Calculated properties

Within r2SCAN+U, Ag3Ni(PO4)2 [C2/m] is found to have an Ag 4d orbital occupancy per atom of 9.8, an Ag 4d-band center vs. E$_F$ (occupied states) of -2.01 eV, a Ni 3d orbital occupancy per atom of 8.2, a Ni 3d-band center vs. E$_F$ (occupied states) of -3.16 eV, a P 3p orbital occupancy per atom of 1.1 and a P 3p-band center vs. E$_F$ (occupied states) of -6.05 eV.

Within r2SCAN+rVV10, SrCuSb$_2$ [P4/nmm] is found to have a CIE 1976 lightness of 73, an a* of 10, a b* of 29 and a chroma C* of 31.

Within r²SCAN, Mg$_3$Ag$_5$Sn [P6$_3$/mcm] is found to have a hyperbolic bandwidth of 0.00 eV and a mean ε2 over 800–2500 nm (interband only, no Drude term) of 53.

Ba$_2$AuZn$_4$Ge$_3$ [P-4m2] was studied in r²SCAN, where its bare plasma frequency ω$_{pl}$ equals 3.68 eV, its Fermi-surface rms average of v$_F$ equals 6.05 ×10⁵ m/s, its ρλ equals 27.1 ×10⁻¹⁶ Ω m², its ω$_p$,min equals 2.38 eV, its Drude plasma energy (maximum over directions) equals 4.18 eV and its resistivity–mean free path product along the best axis equals 21.7 ×10⁻¹⁶ Ω m².

InMoO$_4$ [P-3m1] was studied in r2SCAN+U shifted to the HSE06 gap, where its energy at which direct absorption first reaches 1 per micrometre equals 4.19 eV, its calculated optical absorption onset relative to E$_g$ equals 0.11 eV, its energy at which direct absorption first reaches 10 per micrometre equals 4.26 eV, its coefficient of direct absorption for 589 nm light equals 0.00 per μm and its limiting efficiency of a 0.5-micrometre-thick solar cell based on the direct absorption spectrum equals 0.0 %.

Within r²SCAN, MgAg6Zn5 [Immm] is found to have an E$_f$ of -0.07 eV atom⁻¹.

The 193Ir Mössbauer spectrum of Ru5IrGa6 [Immm] was studied in r²SCAN, where its isomer shift (IS) at the Ir site relative to Ir metal equals -0.93 mm/s.

Ni$_5$PdTe$_8$ [F-43m] was studied in r²SCAN, where its NN Ni–Te separation equals 2.49 Å and its NN Pd–Te separation equals 2.58 Å.

Zr$_2$CrFe$_3$ [P6$_3$/mmc] was studied in r²SCAN, where its net spin moment equals 0.00 μB/atom.

ZrCr$_2$CP [Cmcm] was studied in r²SCAN, where its electric field gradient V$_{zz}$ at Zr equals 4.10 ×10²¹ V/m², its EFG asymmetry parameter η at the Zr site equals 0.05, its magnitude of e²qQ/h at the Zr site equals 17.4 MHz, its max. NQR freq. (Zr) equals 5.23 MHz, its electric field gradient V$_{zz}$ at Cr equals -2.64 ×10²¹ V/m² and its EFG asymmetry parameter η at the Cr site equals 0.54.

GeAtBr [P3m1] was studied in r2SCAN+rVV10, where its conduction-band effective mass equals 0.26 m0.

La$_2$Al$_3$ [Fdd2] was studied in r²SCAN, where its mean Bader basin volume V$_{Bader}$ of La equals 25.9 Å3 and its mean Bader basin volume V$_{Bader}$ of Al equals 25.9 Å3.

YGaTe$_3$ [Ama2] was studied in r2SCAN+rVV10, where its mean Bader basin volume V$_{Bader}$ of Y equals 16.4 Å3, its mean Bader basin volume V$_{Bader}$ of Ga equals 18.3 Å3 and its mean Bader basin volume V$_{Bader}$ of Te equals 46.5 Å3.

Rb2TcCl2F4 [C2/m] was studied in HSE, where its calculated minimum direct energy gap equals 3.91 eV.

HfCuAs$_2$ [P4/nmm] was studied in r²SCAN, where its Hf 5d orbital occupancy per atom equals 3.1, its Hf 5d-band center vs. E$_F$ (occupied states) equals -4.00 eV, its Cu 3d orbital occupancy per atom equals 9.7, its Cu 3d-band center vs. E$_F$ (occupied states) equals -3.90 eV, its As 4s orbital occupancy per atom equals 1.6 and its As 4s-band center vs. E$_F$ (occupied states) equals -12.25 eV.

Ba$_2$SrMoO$_6$ [C2/m] was studied in r²SCAN, where its effective electron mass in the b direction equals 0.79 m0, its electron effective mass at 12° from the c axis equals 0.90 m0 and its m$_n$* at 12° to the bc-plane normal equals 1.7 m0.

YMgPtCu [F-43m] was studied in r²SCAN, where its unscreened plasma energy of the conduction electrons equals 6.20 eV, its first (lowest) plasmon energy equals 12.84 eV, its localised surface plasmon Q factor (−ε$_1$/ε$_2$) for 633 nm light equals 1.2, its solar absorptance at zero transmittance equals 30 %, its daylight transmittance of a 10 nm film equals 51 % and its mean ε2 over 800–2500 nm (interband only, no Drude term) equals 28.

Y$_2$TiIr$_4$Ga$_3$ [P-4m2] was studied in r²SCAN, where its imaginary part of the interband dielectric function at 3 eV equals 15 and its imaginary part of the interband dielectric function at 5 eV equals 8.3.

Within r²SCAN, MoCoNi$_2$ [I-4m2] is found to have a real part of the dielectric constant at a wavelength of 633 nm of 9.6 and an imaginary part of the dielectric constant at a wavelength of 633 nm of 42.

Ba$_2$In$_{17}$ [R-3m] was studied in r²SCAN, where its volume-specific absorption cross-section σ$_{abs}$/V of a small sphere in H₂O (400–700 nm) equals 6.7 μm²/μm³ and its volume-specific absorption cross-section σ$_{abs}$/V of a small sphere in H₂O (700–1350 nm) equals 1.8 μm²/μm³.

Within r²SCAN, Y$_2$Zr$_4$Al$_3$C$_3$ [C2/c] is found to have a bare plasma frequency ω$_{pl}$ of 2.63 eV, a Fermi-surface rms average of v$_F$ of 3.72 ×10⁵ m/s, a ρλ of 27.2 ×10⁻¹⁶ Ω m², an ω$_p$,min of 1.54 eV, a Drude plasma energy (maximum over directions) of 3.12 eV and a resistivity–mean free path product along the best axis of 19.7 ×10⁻¹⁶ Ω m².

Within r2SCAN+rVV10, Hg$_2$ReO$_5$ [P-1] is found to have a hole DOS mass m$_{dh}$ of 3.3 m0, a valence-band effective DOS at 300 K of 1.5e+20 per cm³ and a valence-band separation E$_{v1}$ − E$_{v2}$ of 0.66 eV.

CaNb(BO$_3$)$_2$ [R-3] was studied in r²SCAN, where its magnitude of e²qQ/h at the Nb site equals 73.8 MHz, its max. NQR freq. (Nb) equals 11.8 MHz, its electric field gradient V$_{zz}$ at B equals 2.73 ×10²¹ V/m², its EFG asymmetry parameter η at the B site equals 0.15, its magnitude of e²qQ/h at the B site equals 2.68 MHz and its max. NQR freq. (B) equals 1.34 MHz.

RuIr3 [I4/mmm] was studied in r²SCAN, where its bare plasma frequency ω$_{pl}$ equals 9.96 eV, its Fermi-surface rms average of v$_F$ equals 7.91 ×10⁵ m/s, its ρλ equals 4.09 ×10⁻¹⁶ Ω m², its ω$_p$,min equals 9.84 eV, its Drude plasma energy (maximum over directions) equals 10.02 eV and its resistivity–mean free path product along the best axis equals 4.03 ×10⁻¹⁶ Ω m².